First-principles data

We ran DFT-HSE06 on the (010) surface of Y6AuSe5 [C2/m] (6.1 Å film) and found that its work function Φ is 2.78 eV.

We ran DFT-HSE06 on a (110)-oriented tetragonal Zr4FeGa surface [P4/mcc] (slab thickness = 4.6 Å) and found that its work function Φ is 3.39 eV.

When the (10-10) surface of Ru4Pt [P63/mmc] (4.7 Å film) is calculated with DFT-HSE06, the work function Φ is 5.11 eV.

When a (10-10)-oriented trigonal CaAu2AgZn2 surface [P-3m1] (slab thickness = 7.7 Å) is calculated with DFT (LDA), the work function Φ is 4.11 eV.

When a thin (0001)-oriented layer of YbAl2Ge2 (roughly 14 angstroms thick) is calculated with DFT-HSE06 (remark: doubtful), the work function Φ is 4.35 eV.

We ran DFT-PBEsol on a thin (100)-oriented layer of HfTiV2O8 (slab thickness of about 10 Å, indexed in the ordered cell, O atoms nearest the surface replaced with Se) and found that its work function Φ is 5.73 eV.

We ran DFT-r2SCAN on a (001)-oriented orthorhombic VNiGe surface [Pnma] (slab thickness = 7.0 Å) and found that its work function Φ is 4.53 eV.

When a (001)-oriented cubic TaGe surface [P213] (slab thickness = 10.2 Å) is calculated with DFT-r2SCAN, the work function Φ is 4.20 eV.